At the PBE+D3(BJ) level, GaAlCO (P3m1) shows a formation enthalpy of -0.80 eV per atom. At the PBE level, TiPt2NiSi4 (Pm) shows a formation enthalpy of -0.53 eV per atom. At the PBE level, NaZnHCl2 (Pmmm) shows a formation enthalpy of -0.94 eV per atom. At the PBEsol level, LuCuBiI (P3m1) shows a formation enthalpy of -0.21 eV per atom.